Calculated properties

[r2SCAN+rVV10] selenium dioxide (SeO2) in #176: ρ = 3.80 g/cm3, signed distance to the hull of all other phases (positive above) = 43 meV per atom, E_coh per atom = 3.51 eV atom⁻¹; vs experimental value: SeO2 (downeyite, P42/mbc): density = 4.161 g/cm³ (X-ray)
[r2SCAN+U] Ta2V4O9 in #158: net magnetization = 0.00 μB/atom
[r2SCAN meta-GGA] 3R-copper indium oxide: ρ = 6.39 g/cm3, signed distance to the hull of all other phases (positive above) = 21 meV per atom, E_coh per atom = 4.32 eV atom⁻¹
[DFT (PBEsol)] Mo4N3H in P63/mmc, (0001) surface: specific surface energy = 2.67 J m-2
[r2SCAN meta-GGA] Zn11SiSb10 in #1, temperature: 300: maximum directional lattice thermal conductivity at room temperature from the Boltzmann transport equation with r2SCAN = 1.84 W m⁻¹ K⁻¹, direction-averaged phonon thermal conductivity of the isotopically pure crystal at room temperature from the Boltzmann transport equation with r2SCAN = 1.69 W m⁻¹ K⁻¹, fractional four-phonon contribution to the inverse lifetime of heat-carrying phonons at room temperature from Boltzmann transport theory at the r2SCAN level = 8.7 %, cutoff MFP giving half of the total lattice thermal conductivity at room temperature by the BTE with the r2SCAN meta-GGA = 107.0 nm, aa component of the lattice thermal conductivity tensor at room temperature (BTE with r2SCAN force constants) = 1.75 W m⁻¹ K⁻¹, b-axis κl at room temperature obtained by solving the BTE with the r²SCAN functional = 1.71 W m⁻¹ K⁻¹
[r2SCAN meta-GGA] wurtzite gallium antimonide in #186: formation energy = -0.22 eV atom⁻¹; vs experimental value: GaSb (F-43m): formation enthalpy = -41.8 kJ/mol (298 K)
[G0W0 from r2SCAN] wolframite-type gallium tantalate: G0W0 Fermi surface complexity factor for electrons = 2.1, me* (G0W0, lightest direction) = 0.62 m_0, G0W0 electron effective mass along the heaviest direction = 1.52 m_0, assured electron complexity factor (G0W0) = 2, assured conduction-band density of states effective mass in the G0W0 approximation = 1.55 m_0
[r2SCAN meta-GGA] Mg2AsN3 in #36: net magnetization = 0.00 μB/atom